* diamond-cubic Ge in Fd-3m, Ta on Ge's site: DD-RSH-CAM (remark: an unsure finite-size correction; spin-orbit coupling matters here, and is left out; less sure for a partly filled d or f shell; this method missed its lab check) transition level ε(+/-) measured from the VBM 0.18 eV, transition level ε(+/-) measured down from the CBM 0.53 eV
* rhombohedral B13N2: rev-vdW-DF2 (remark: not checked against measurements; has imaginary modes; its phonons are doubtful) harmonic Gibbs free energy of formation at 200 °C from α-boron and N2 gas at 1 bar -0.177 eV per atom, harmonic Gibbs free energy of formation at 300 °C from α-boron and N2 gas at 1 bar -0.167 eV per atom, harmonic Gibbs free energy of formation at 400 °C from α-boron and N2 gas at 1 bar -0.157 eV per atom
* zircon-type hafnium orthosilicate, Ta_Hf center: r²SCAN r_min(Ta–O), charge state q = 0 2.13 Å, magnitude of the Ta displacement from its lattice site for defect charge 0 0.00 Å, r_min(Ta–O), charge state q = -1 2.12 Å, magnitude of the Ta displacement from its lattice site for defect charge -1 0.18 Å
* gaseous Si(SiH3)F3, name: trifluoro(silyl)silane: ωB97M-V without VV10//ωB97X-D3(BJ) (remark: not checked against measurements) rotationally averaged electronic polarisability in the static limit 7.86 Å3
* perovskite BaTiO3 with 6 Sn for Ti in 8 formula units, one quasi-random cell, stress-free: GGA-PBEsol (remark: not checked against measurements) energy with respect to 0.25 BaTiO3 + 0.75 BaSnO3 in their perovskite phases -2.7 meV per formula unit
* amorphous Ta2O5, reaction Ta-O + H2 → Ta-H + H-O of one molecule with one Ta-O bond, at one 1.92 Å bond picked for a low transition state, with the attacked Ta bonded to 5 O, and the leaving O to 2 Ta at an angle of 132° to the bond: rev-vdW-DF2 on r²SCAN+rVV10 geometries (remark: barely checked against measurements; a learned potential made the glass; probably about 0.2 eV too low, to judge by coupled cluster on molecules; the search is unsure in glasses with a metal; reducing the cations instead may be far more favourable; the attacked bond doesn't fully break) TS energy (relative to the isolated molecule and bare glass) 1.13 eV, transition-state energy above the molecule's lowest state beside the bond 0.89 eV
* Ti segregant at the N-terminated Cu(111)/WC-type TaN(0001) coincidence interface, A = 0.66 nm² per solute, coincidence lattice of 4:3 surface meshes, azimuthal rotation 30°, TaN strained by -0.6% and -0.6%: r²SCAN (remark: not checked against measurements; an idealized interface, with no sites tried inside the TaN; the two sides sheared, so it depends on the coverage) min E_seg vs. substitutional solute in bulk Cu (E_seg < 0: segregation favored) -3.12 eV
* Zn on Ga's site in free-standing monolayer GaSe: r²SCAN+rVV10 (remark: not checked against measurements) formation energy when neutral (from hcp Zn and solid Ga) 0.94 eV
* amorphous In-Ga-Zn oxide (In:Ga:Zn = 1:3:6), O atom (bonded to 4 Zn at 1.93 to 2.13 Å), defect-free, quenched sample 2: r²SCAN (remark: such values missed their lab check; a learned potential made the glass) ¹⁷O quadrupolar coupling constant C_Q 2.60 MHz, quadrupole asymmetry parameter η 0.66
* gaseous MgCl(OMe), name: chloro(methoxo)magnesium: binary-encounter-Bethe (BEB) theory on Hartree-Fock orbitals with an ωB97M-V threshold (remark: not checked against measurements) Maxwell-averaged electron ionisation rate coefficient ⟨σv⟩ at Te = 2 eV 2.8e-16 m³/s, Maxwell-averaged electron ionisation rate coefficient ⟨σv⟩ at Te = 3 eV 2.3e-15 m³/s, Maxwell-averaged electron ionisation rate coefficient ⟨σv⟩ at Te = 5 eV 1.5e-14 m³/s, Maxwell-averaged electron ionisation rate coefficient ⟨σv⟩ at Te = 10 eV 7.6e-14 m³/s
* Mo(CH3C(CH2)(CH3)N)((CH3)3CN)Cl2 adsorbed on Mo(110): rev-vdW-DF2 longest C-C bond length in the adsorbate 1.56 Å, longest intra-adsorbate Mo-N bond length 2.13 Å, longest intra-adsorbate C-N bond length 1.52 Å, longest intra-adsorbate Mo-Cl bond length 2.93 Å
* amorphous oxide with a metal composition of In:Ga:Zn = 4:2:3, O atom (bonded to 3 In and 1 Ga at 1.95 to 2.21 Å), quenched sample no. 5, free of defects: HSE06 on r²SCAN geometries (remark: such values missed their lab check; a learned potential made the glass) ¹⁷O quadrupolar coupling constant C_Q -2.47 MHz
* CuAl(100) surface in No. 12, outer planes as cut: Cu/Al/Al/Cu at depths of 0.0/0.1/0.5/1.3 Å, axes: 12.1 × 4.1 × 6.9 Å: RPBE//rev-vdW-DF2 (remark: not checked against measurements) work function φ 3.90 eV
* T-phase (P4mm) BaTiO3 (001) layer between two grounded Pt (001) contacts, 21 cation planes thick, ending in BaO, fcc Pt strained to fit the film, abrupt single-domain model: TASK on r²SCAN+rVV10 geometries (remark: the same calculation in HSE06 missed its lab check) φBn at the interface where P points from the electrode into the film 0.77 eV, n-type Schottky barrier with polarisation pointing towards the interface 1.29 eV, p-type Schottky barrier with polarisation pointing away from the interface 1.86 eV, hole SBH at the interface on the head side of the polarization vector 1.34 eV
* gas-phase dissociative electron attachment e⁻ + Ta(NtBu)(OH)3 → Ta(OH)3 + NtBu⁻: r²SCAN-D4//ωB97X-D3(BJ) (remark: not checked against measurements) Eth (thermochemical, 0 K) 5.67 eV
* aqueous conversion of [Ge(C3H3O4)(OH)3] (tetrahedral, singlet, ligand bound by 1 carboxyl O, protonated at carboxyl O) to [Ge(C3H2O4)(OH)2(H2O)] (trigonal bipyramidal, singlet, ligand bound by 2 carboxyl O), balanced by liquid water; ligand, in any protonation state: malonate: r²SCAN-D4/SMD//B3LYP-D4 with no outer waters (remark: not checked against measurements) change in standard Gibbs free energy at 25 °C 8.0 kJ/mol
* gaseous Ir(NH2)2⁻, singlet, anion of: diamidoiridium: B2GP-PLYP-D3(BJ)//ωB97X-D3(BJ) (remark: spin-contaminated) triplet energy relative to the singlet (without ZPE) 0.35 eV
* 6-atom iridium cluster on the (111) surface of rhodium, lowest-energy structure found, unreacted with the surface: RPBE (remark: the same calculation in r2SCAN+rVV10 missed its lab check; a larger cell may hold a lower, longer shape) Eb/n relative to isolated adatoms (positive = attractive) 1.08 eV, energy cost of splitting off one atom as an isolated adatom 1.79 eV, energy per atom above the bulk-metal reference 1.01 eV, mean adsorption energy per atom relative to free atoms (positive = exothermic) 5.52 eV, energy required to break up into separate 4- and 2-atom clusters on the surface 2.38 eV, energy required to break up into separate 3- and 3-atom clusters on the surface 2.16 eV
* Σ21 (4-21)[11-2] symmetric tilt grain boundary in rock-salt ZrN: RPBE (remark: not checked against measurements) grain boundary energy per unit area 1.920 J/m2
* fluorine–argon neutral-atom pair in isolation, zero of energy at infinitely separated atoms, lowest electronic state obtained: scalar-relativistic ωB97M-V (remark: not checked against measurements) V(r = 1.4 Å) 6.101 eV, V(r = 1.5 Å) 4.098 eV, V(r = 1.6 Å) 2.685 eV, V(r = 1.8 Å) 1.067 eV, V(r = 2 Å) 0.379 eV, V(r = 2.2 Å) 0.109 eV
* dissociative electron attachment to gas-phase GeO(OH)2 producing GeO(OH)⁻ and OH: CCSD(T)//ωB97X-D3(BJ) (remark: not checked against measurements) Eth (thermochemical, 0 K) 0.98 eV
* ZrB2 (zirconium diboride) in No. 191, molybdenum diffusion by exchange with a vacancy, Zr-site substitutional–vacancy pair, vacancy also on the Zr site: HSE06 on r²SCAN geometries (remark: a hybrid on so coarse a k-mesh is unreliable in a metal) m_Mo at the TS 1.53 μ_B
* H/Si(100)-(2×1) at 1 ML coverage (one H on each dimerized Si), band of the bend of SiH bonded to three Si (2 modes per cell) at the reacting site before the step Si-H* + HfCl4 → Si-Cl* + HfHCl3, cell area 1.2 nm²: rev-vdW-DF2 (remark: not checked against measurements) out-of-plane IR intensity per cell 0.2 km/mol
* interstitial C at the Σ5 (310)[001] symmetric tilt grain boundary in CsCl-type RhAl, one solute atom per 0.84 nm²: r²SCAN (remark: not checked against measurements) Rice-Wang change in cleavage work per impurity atom (negative when embrittling), impurity left in place on cleavage 0.25 eV, work of separation with solute minus that without, per area (solute not moved to another surface site after cleavage) 0.05 J/m2, free surface segregation energy of an interstitial solute relative to bulk RhAl, solute left in place on cleaving (< 0 when bound) -2.72 eV